{"compound": "BN", "space_group": "F-43m", "system": "Cr on B's site, charge +1, spin 1, about Td symmetry, nucleus: B with 4 N at 1.56 to 1.57 Å, 3.62 Å from the atom with the most spin, mean of 6 alike", "method": "PBEsol on HSE06 geometries", "isotropic hyperfine parameter a for ¹¹B [MHz]": 0.19, "¹¹B anisotropic hyperfine constant b (A∥ = a + 2b) [MHz]": 0.57, "e²qQ/h for ¹¹B [MHz]": -0.11, "spin density integrated over the atom's Voronoi cell [electrons]": 0.000}